| Compound | Space group | Method | Average volume per atom [Å³ per atom] |
|---|---|---|---|
| TaCuSi | P63/mmc | HSE06 hybrid DFT | 14.1 |